First-principles data

Compound & System & Functional & Remark & Lower limit of the base-10 logarithm of the rate of uptake on TiN(100) relative to that on SiO$_2$ at 150 °C & Lower limit of the base-10 logarithm of the rate of uptake on TiN(100) relative to that on SiO$_2$ at 250 °C & Upper-bound log10 uptake-rate ratio TiN(100)/SiO$_2$ at 150 °C & Upper-bound log10 uptake-rate ratio TiN(100)/SiO$_2$ at 250 °C \\
\hline
bare TiN(100) versus amorphous SiO2 with 4.1 OH per nm² & initial uptake of (cyclopentadienyl)indium after the inhibitor (dimethylamino)trimethylsilane (100 Pa; a layer with a one-molecule gap in each cell wherever it stays), precursor at 10 Pa & transition-state theory on rev-vdW-DF2//r²SCAN+rVV10 (no better than guessing on published processes) & this method missed its lab check on sticking probabilities; first steps on ideal surfaces, not a film's selectivity; one patch of a glass that a learned potential made; the limits are for a further step that takes 1 s or no time; the reference surface relaxed to a lower form; the slab has a lower form; this approach missed its lab check on selectivity; uptake on SiO2 may be too high; uptake on TiN(100) may be too low & 1.4 & -1.3 & 4.8 & 3.8 \\